Formula; Space group; System; Functional; Result
Pt₂PdNi₃; C2; Co_Ni defect (site 3 of 3), 1 in 18; r2SCAN; substitution energy 0.1 eV
Al₂TeSe₄; I4/m; -; PBEsol; bulk modulus 24 GPa
Ba2MgH6; Fm-3m; (111) surface, 4.6 Å film; r2SCAN; calculated band gap 3.6 eV
CaMg₄Ir; Pmma; Fe_Ir defect, 1 in 4; PBEsol; "density of states within about 0.4 eV of the Fermi level 0.598 states/eV per atom; spin polarisation near the Fermi level -13.28 %; net spin moment of the cell 1.725 μB; largest spin moment on one atom 2.157 μB"